According to DFT (r2SCAN), CuAgAl2S2Te2 [P1] has a bulk modulus B$_0$ of 62 GPa. At the DFT (PBEsol) level, ordered Sn$_{0.6}$Si$_{0.1}$Ge$_{0.3}$ [Imm2] shows a bulk modulus B$_0$ of 50 GPa.